First-principles data

Calculations on Li2GaAlO4 [C2/m] with MACE-MPA-0 (machine-learned potential) yield a cell volume per atom of 8.7 A^3/atom.
Calculations on a neutral Mn vacancy in a sheet of H2MnO2 (35-atom cell) with DFT-HSE06 (remark: not the ground state) yield an E_vac − E_VBM of 4.27 eV.
Calculations on Li₄AlGa₃O₈ [C2, monoclinic] with DFT-PBE yield a cell volume per atom of 11.4 A^3/atom.
Calculations on a slab cut parallel to the (100) plane of AgCuIn₄ (about 10 Å thick, with Pd for the outermost In) with DFT-PBEsol yield an average distance from each atom to its closest neighbor of 2.587 angstrom, a vertical height h between the lowest and highest atoms of 7.150 angstrom and a nearest-neighbour distance from a substitution site to the rest of the slab of 2.509 angstrom.